DD-r2SCAN predicts that the O vacancy in hafnium zirconate (HfZrO4) in Pc (O site, 2 Hf + 2 Zr neighbours at a mean 2.19 Å, net moment 0 μB at charge 0 and 1 μB at charge -1, metastable form at charge 0) (remark: from an extrapolated curve; such barriers missed their lab check, and real ones can be far lower) has an Eb,n (classical, CC diagram, q = 0 before capture) of 0.00 eV.
r2SCAN+rVV10 predicts that the ligand transfer F* + SiCl4 → Cl* + SiFCl3, which hands Cl to a top Sn atom (originally bonded to 5 O and 1 F) on fluorinated rutile SnO2(110), with 9.3 F per nm² (1.29 nm² cell) (remark: not checked against measurements; sensitive to the slab's thickness) has an adsorption energy of the unreacted molecule (negative = exothermic) of -0.45 eV, a reaction energy from the separated reactants to the separated products of -0.77 eV, a reaction energy with products still adsorbed, relative to the separated reactants of -1.22 eV and a desorption energy (E_des) of the gas-phase product of 0.46 eV.
B2GP-PLYP-D3(BJ)//ωB97X-D3(BJ) predicts that electron-induced dipolar dissociation (DD) of an isolated Ir(C2H4) molecule into [C2H4]⁺ and Ir⁻ (remark: not checked against measurements) has a 0 K thermochemical threshold energy of 10.93 eV.
r2SCAN+rVV10 gives hydroxylated monoclinic ZrO2 (-111) slab, 4.5 bridging OH per nm², 3.0 OH per nm² replaced by Cl (1.33 nm² slab cell) a ⟨q_Bader⟩, added Cl, CN_Zr = 1 of -0.73 e and a mean bonded Cl-Zr interatomic distance, added Cl attached to 1 Zr of 2.598 Å.
a collision-limit estimate on CCSD(T)//PBE0-D3(BJ) gives the gas-phase reaction RuCp(allyl)(CO) → RuCp(CO) + allyl (remark: not checked against measurements; the program warned about an electronic state) an upper limit of log10 k∞ (k∞ in s⁻¹) at 200 °C of -21.2, an upper limit of log10 k∞ (k∞ in s⁻¹) at 300 °C of -13.9 and an upper limit of log10 k∞ (k∞ in s⁻¹) at 400 °C of -8.8.
DD-RSH-CAM predicts that an interstitial F atom in YAl3N4 in Cm (atomically ordered alloy) (remark: the guest may have taken a host atom's site) has a nearest-neighbour F–Al distance, charge state +2 of 1.94 Å and a nearest-neighbour F–Al distance, charge state +1 of 1.94 Å.
PBEsol on rescaled r2SCAN geometries gives a suspended (110)-oriented film, 1.12 nm in thickness, of molybdenum (Mo) in Im-3m (5-atomic-layer slab, ordered F adsorption on the top side at a coverage of 7.1 × 10¹⁴ atoms/cm²) (remark: this method missed its lab check on elements' work functions) an average work function of the top and bottom surfaces of 4.91 eV.
r2SCAN+rVV10 gives MoOCl4 adsorbed on α-quartz SiO2(0001) with 9.7 geminal silanols per nm² (coverage 0.70 per nm², intact) a net atoms-in-molecules (Bader) charge on the adsorbate of -0.01 e and a shift in the local vacuum level above the surface upon adsorption of 0.16 eV.
r2SCAN+rVV10 predicts that a Si atom (bonded to 3 N, and to Ni of the surface) of intact adsorbed SiH(NMe2)3 on clean NiSi(010) (Pnma setting, b the shortest axis) (surface concentration Γ = 0.89 nm⁻²) (remark: the thin slab distorts; the surface is metastable, as it has a lower form; at best metastable, as a reacted form is lower) has a minimum Si–N bond length of 1.71 Å, a longest Si–N bond of 1.95 Å, an adsorbate–substrate bond distance d(Si–Ni) of 2.29 Å and a height relative to the topmost heavy atom of the surface before adsorption of 2.5 Å.
PBE0-D4//rev-vdW-DF2 gives GeBr4 in solid form (molecular crystal, space group Pa-3, 8 formula units per primitive cell) (remark: the same calculation in rev-vdW-DF2 missed its lab check on differences between like compounds) an energy of sublimation in the static-lattice approximation of 71.5 kJ mol⁻¹, a molar enthalpy of sublimation at T = 298 K of 66.6 kJ mol⁻¹ and a D4 contribution to ΔE_sub (static) of 80.8 kJ mol⁻¹.
r2SCAN+rVV10 predicts that wurtzite AlN with Be on 25% of the cation sites and Ge on 25% of the cation sites (stress-free, one quasi-random Al24Be12Ge12N48 cell, single domain) (remark: not checked against measurements) has a piezoelectric coefficient e33 of 0.96 C/m2, a piezoelectric coefficient e31 of -0.35 C/m2, a piezoelectric coefficient e15 of -0.19 C/m2 and an e31,f of -0.57 C/m2.
rev-vdW-DF2 predicts that the reaction CH3* → CH2* + H* on Si/Ti-terminated C54-TiSi2(131) (axes a < b < c) has a dTS(C-H), breaking bond of 1.67 Å, an imaginary frequency of the transition state (magnitude, rigid slab) of 624 cm^-1, a net adsorbate charge at the transition state from Bader analysis of -1.31 e and a zero-point energy correction to the forward activation energy of -0.14 eV.
DD-PBE0 on HSE06 geometries predicts that Cu at the Hf position in monoclinic hafnium(IV) oxide in P2_1/c (charge -2, spin 1/2, about C1 symmetry, nucleus: O with 1 Cu at 1.93 Å and 2 Hf at 2.01 to 2.08 Å, 1.93 Å from the atom with the most spin) has a ¹⁷O Fermi contact term of -46.4 MHz, an electron–nuclear dipolar coupling constant T for ¹⁷O (A∥ = A_iso + 2T) of -12.2 MHz, an oxygen-17 quadrupole coupling constant (QCC) of -2.23 MHz and a Voronoi spin population of the atom of 0.069 electrons.
r2SCAN on HSE06 geometries gives a complex of N at the O position and Cu at the Zn position in zinc monoxide (ZnO) (charge 0, spin 1, about C1 symmetry, nucleus: O with 3 Zn at 1.96 to 1.97 Å and 1 Cu at 2.02 Å, 2.02 Å from the atom with the most spin, mean of 2 alike) (remark: in a test radical the isotropic part was over 25% off the all-electron value) a ¹⁷O Fermi contact term of -11.0 MHz and an electron–nuclear dipolar coupling constant T for ¹⁷O (A∥ = A_iso + 2T) of -5.56 MHz.
DD-RSH-CAM predicts that Co at the C position in beta-carborundum (remark: a lower state may be missing; a further charge may be stable; this method missed its lab check) has a highest thermodynamically stable charge state of 3 e.
rev-vdW-DF2 gives SiCl3I adsorbed on Si-terminated NiSi2(111) an adsorption-induced change in zero-point energy of 0.02 eV, a net QTAIM charge on the adsorbate of -0.03 e, an adsorption-induced work function change at a coverage of one adsorbate per 1.15 nm² of -0.08 eV and a highest harmonic wavenumber of the adsorbate of 577 cm^-1.
harmonic transition-state theory on rev-vdW-DF2 gives the reaction SiClI3* → SiClI2* + I* on Ni-terminated δ-Ni2Si(100) (axes b < a < c) (remark: this method missed its lab check on barriers; a bond is so stretched that an adsorbate may be little more than its pieces; the saddle has no imaginary mode on a rigid slab; the barrier may be too low, as DFT didn't follow the whole path; the saddle is mainly another motion than the bond's breaking) a log10 of the reverse rate coefficient in s⁻¹ per surface site at 300 °C, for unit coverages of the reacting species of -6.9.
LAK on r2SCAN geometries gives an In atom (neighbours O at 2.09, 2.14, 2.23, 2.28 and 2.29 Å; H at 2.02 Å; nearest metal Zn at 3.14 Å; 2.02 Å from the defect) at an O vacancy holding one H (charge +1; as H on metal; the missing O was bonded to 3 In and 1 Ga; nearest metals In at 2.2 Å, In at 2.2 Å, In at 2.3 Å, Ga at 2.4 Å and In at 3.1 Å) in amorphous In-Ga-Zn oxide (In:Ga:Zn = 4:1:1) (remark: such values missed their lab check, which had only other elements; a learned potential made the glass) a ¹¹⁵In quadrupolar coupling constant C_Q of 209 MHz and an asymmetry parameter η of the electric field gradient tensor of 0.29.
PBEsol (partly with r2SCAN force constants) + T-matrix and Boltzmann transport predicts that a substitutional C dopant in elemental silicon (Si) (neutral charge state, defect density 1×10²⁰ cm⁻³) (remark: the same calculation in r2SCAN missed its lab check) has a defect contribution to the mean phonon scattering rate at 1 THz of 0.029 ns⁻¹, a defect contribution to the mean phonon scattering rate at 1.5 THz of 0.17 ns⁻¹, a defect contribution to the mean phonon scattering rate at 2 THz of 0.66 ns⁻¹, a defect contribution to the mean phonon scattering rate at 3 THz of 11 ns⁻¹, a defect contribution to the mean phonon scattering rate at 4 THz of 60 ns⁻¹ and a defect contribution to the mean phonon scattering rate at 6 THz of 130 ns⁻¹.
r2SCAN-D4//ωB97X-D3(BJ) gives gaseous Sr(O2CH)2 (name: bis(formato)strontium) (remark: not checked against measurements) a first vertical ionization energy of 9.37 eV, an AIE (cation rearranges) of 9.37 eV, an adiabatic electron affinity of 0.48 eV and a vertical electron detachment energy of the anion of 0.74 eV.
rev-vdW-DF2 gives the reaction Al(CH3)3* → Al(CH3)2* + CH3* on Al/Sc-terminated Al3Sc(111) precovered with 16.4 Al per nm² (1.16 nm² cell) (remark: this method puts whole depositions too far uphill; the surface itself rearranges; an adsorbed state may be short-lived; the layer rearranges into a lower form than its reference) an energy change of the surface reaction, each species adsorbed on its own of -0.25 eV.
rev-vdW-DF2//r2SCAN+rVV10 gives the reaction Ga* + 3 F* + HCOOH(g) → Ga vacancy + GaF2(HCOO)(g) + HF(g) at a top Ga atom (originally bonded to 5 F) on GaF3(01-12) at its fivefold site (2.01 nm² cell) (remark: r2SCAN+rVV10 missed its lab check on which materials etch) an overall reaction energy per removed atom of 3.35 eV.
RPBE gives AuAl2 in Fm-3m (fluorite-type structure, in shear on (001) along [100], other stresses relaxed) a Cauchy shear stress at 14% shear strain of 3.86 GPa.
DFT (r2SCAN) gives an O atom (bonded to 1 Ga and 3 Zn; 3.80 Å from the defect) at an O vacancy holding two H (charge 0; as two H on metals; the missing O was bonded to 1 In, 1 Ga and 1 Zn; nearest metals Zn at 2.6 Å, In at 2.6 Å, Ga at 2.7 Å, Zn at 2.9 Å and Zn at 3.2 Å) in amorphous InGaZnO4 of low density (5.53 g/cm³) (remark: such values missed their lab check; a learned potential made the glass) a ¹⁷O quadrupolar coupling constant C_Q of 2.38 MHz and an asymmetry parameter η of the electric field gradient tensor of 0.17.